Simulation summary

| formula | space group | system | measured | method | remark | result |
|---|---|---|---|---|---|---|
| WGe₅C₆ | C222, no. 21 | P = 6 GPa | - | DFT (r2SCAN) | - | lattice parameter a 4.555 Å; unit cell dimension b 13.84 Å; lattice parameter c 4.568 Å; mass per unit volume 7.140 g/cm³; avg. NN distance r_NN 1.978 Å; shortest Ge–neighbor distance in the first coordination shell 1.969 Å |
| MgPd₅ | Cmmm, no. 65 | P = 4.5 GPa | - | DFT (r2SCAN) | - | lattice parameter a 3.828 Å; unit cell dimension b 11.76 Å; lattice parameter c 3.908 Å; mass per unit volume 10.51 g/cm³; avg. NN distance r_NN 2.733 Å; shortest Pd–neighbor distance in the first coordination shell 2.730 Å |
| BeZnTe2 | P-4m2 | - | - | DFT (r2SCAN) | - | lattice parameter a 4.152 Å; lattice parameter c 5.926 Å; mass per unit volume 5.357 g/cm³; avg. NN distance r_NN 2.518 Å; shortest Zn nearest-neighbor distance 2.622 Å |
| Sn2PbSi | P-6m2 | -2% uniaxial strain along [0001] | - | DFT (r2SCAN) | - | lattice parameter a 4.503 Å; lattice parameter c 14.64 Å; mass per unit volume 6.108 g/cm³; avg. NN distance r_NN 2.678 Å; shortest Si–neighbor distance in the first coordination shell 2.381 Å; distance from Si to its farthest first-shell neighbor 2.702 Å |
| MgBeZnSe3 | P3m1 | - | - | DFT (r2SCAN) | - | lattice parameter a 3.941 Å; lattice parameter c 9.813 Å; mass per unit volume 4.223 g/cm³; avg. NN distance r_NN 2.365 Å; shortest Mg–neighbor distance in the first coordination shell 2.499 Å; distance from Mg to its farthest first-shell neighbor 2.560 Å |
| Rh₂In₃ | P3̄m1, no. 164 | uniaxially strained by -1.6% along [0001] | - | DFT (r2SCAN) | - | lattice parameter a 4.508 Å; lattice parameter c 5.406 Å; mass per unit volume 9.602 g/cm³; avg. NN distance r_NN 2.697 Å; shortest In–neighbor distance in the first coordination shell 2.690 Å; distance from In to its farthest first-shell neighbor 3.226 Å |
| NaNiTiS₄ | Cm, no. 8 | P = 2.5 GPa | - | DFT (PBEsol) | - | lattice parameter a 13.45 Å; unit cell dimension b 3.358 Å; lattice parameter c 5.560 Å; mass per unit volume 3.454 g/cm³; avg. NN distance r_NN 2.352 Å; ⟨d_NN⟩ (Ni site, 6-fold coordination) 2.316 Å |
| SiP | R-3m | -2% biaxial strain in the (0001) plane | unstrained SiP (Cmc21): density 2.4 g/cm³ (powder) | r2SCAN+D3(BJ) | - | lattice parameter a 3.446 Å; lattice parameter c 22.82 Å; mass per unit volume 2.507 g/cm³; avg. NN distance r_NN 2.232 Å; shortest P–neighbor distance in the first coordination shell 2.232 Å; distance from P to its farthest first-shell neighbor 2.232 Å |
| SrPbP | P4/nmm, no. 129 | P = 3 GPa | - | DFT (r2SCAN) | - | lattice parameter a 4.347 Å; lattice parameter c 8.994 Å; mass per unit volume 6.366 g/cm³; avg. NN distance r_NN 2.677 Å; shortest Pb–neighbor distance in the first coordination shell 2.523 Å; distance from Pb to its farthest first-shell neighbor 2.523 Å |
| HfSnSSe3 | P3m1 | at 2 GPa | - | HSE06+D3 | - | lattice parameter a 3.699 Å; lattice parameter c 11.89 Å; mass per unit volume 6.675 g/cm³; avg. NN distance r_NN 2.623 Å; shortest Sn–neighbor distance in the first coordination shell 2.571 Å; distance from Sn to its farthest first-shell neighbor 2.658 Å |
| ZrVI₆ | P3̄1m, no. 162 | - | - | r2SCAN+D3(BJ) | not the ground state | lattice parameter a 7.213 Å; lattice parameter c 6.745 Å; mass per unit volume 4.937 g/cm³; avg. NN distance r_NN 2.835 Å |
| MgTi | P6̄m2, no. 187 | - | - | DFT (r2SCAN) | - | lattice parameter a 3.028 Å; lattice parameter c 14.71 Å; mass per unit volume 3.079 g/cm³; avg. NN distance r_NN 2.925 Å |
| ScTiIrGa | P4mm, no. 99 | - | - | DFT (r2SCAN) | - | lattice parameter a 2.998 Å; lattice parameter c 7.355 Å; mass per unit volume 8.909 g/cm³; avg. NN distance r_NN 2.727 Å |
| CaLaCoCu | C2 | - | - | DFT (r2SCAN) | - | lattice parameter a 4.014 Å; unit cell dimension b 11.44 Å; lattice parameter c 3.943 Å; mass per unit volume 5.528 g/cm³; avg. NN distance r_NN 2.696 Å; mean bond length at the Ca site for 7-fold coordination 3.062 Å |
| ordered K₂NaP₀.₅Sb₀.₅ | P6̄m2, no. 187 | - | - | hybrid DFT (HSE06) | - | lattice parameter a 5.435 Å; lattice parameter c 10.68 Å; mass per unit volume 2.158 g/cm³; avg. NN distance r_NN 3.274 Å |
| RbBe₂F₅ | C2, no. 5 | - | - | DFT (r2SCAN) | - | lattice parameter a 8.184 Å; unit cell dimension b 4.475 Å; mass per unit volume 2.934 g/cm³; avg. NN distance r_NN 1.684 Å; cell angle beta (conventional cell) 94.75 degrees; shortest Be–neighbor distance in the first coordination shell 1.489 Å |